| formula | space group | theory | formation energy from the elements [eV atom⁻¹] |
|---|---|---|---|
| tetragonal Li6MnS4 | P4_2/nmc | r2SCAN | -1.4 |
| tetragonal RuIn2 | P4/mmm | r2SCAN | -0.2 |
| Ca2PdIn3 | Pmm2 | r2SCAN | -0.6 |
| triclinic Mn2Pd6Sn | P-1 | r2SCAN | -0.4 |
| monoclinic Ca2NiOsO6 | P2_1/c | r2SCAN+U | -2.2 |
| tetragonal La2CuGa | P4/mmm | r2SCAN | -0.4 |
| rhombohedral ZrTa3Fe8 | R3m | r2SCAN | -0.1 |
| monoclinic K3NpTi2Te6 | C2/m | r2SCAN+rVV10 | -1.2 |
| CaCeCuS4 | P21/m | r2SCAN | -1.6 |
| monoclinic C10H10Br2Cl6N2Sn | P2_1/c | r2SCAN+rVV10 | -0.3 |
| Ni2Ge3 | Pnma | r2SCAN | -0.1 |
| tetragonal Mg2Cu2In | P4/mbm | r2SCAN | -0.1 |